| crystal | space group | method | remark | alloy formation enthalpy from the R-3 parent compounds SrBiO3 and CaBiO3 [meV per atom] |
|---|---|---|---|---|
| SrCaBi2O6 | R3 | HSE06 | doubtful: the cell and its end members may not have kept one structure | 3.952 |